Computed values

Task: estimate the r²SCAN result for a substitutional Al impurity at the Si site neighboring a substitutional C impurity at the Si site (AlSi–CSi) in alpha-quartz silica [P3221] (charge -1, C1 symmetry, local vibrational mode: the 4th highest of 5, in a phonon gap) (remark: its lab check passed, but had no case like this).
Answer: harm. freq. 936 cm-1 and harmonic LVM frequency (defect carbon as ¹³C instead of ¹²C) 926 cm-1

Task: estimate the RPBE//rev-vdW-DF2 result for scission of CH3C(CH2)NCHC* into CH2C(CH2)NCHC* and H* on the (100) face of the δ phase of Ni2Si terminated by Ni (axes b < a < c) (remark: not checked against measurements; the surface itself rearranges).
Answer: ΔE_rxn (species adsorbed separately) 0.47 eV

Q: What does rev-vdW-DF2 give for Al(C2H5) adsorbed on NiAl(110) exposing both Al and Ni atoms?
A: The shortest interfacial Al–Ni bond, adsorbate Al to surface Ni is 2.37 Å, the shortest adsorbate-surface Al-Al bond length is 2.80 Å, the Al–C bond length in the adsorbate is 1.97 Å, the C–H bond length in the adsorbate is 1.10 Å and the d(C–C) in the adsorbate is 1.54 Å.

Task: estimate the rev-vdW-DF2 result for iPrOH adsorbed on bare RuAl(110) (non-dissociative adsorption, θ = 1.00 nm⁻²).
Answer: closest bonding distance of adsorbate O to surface Ru 2.28 Å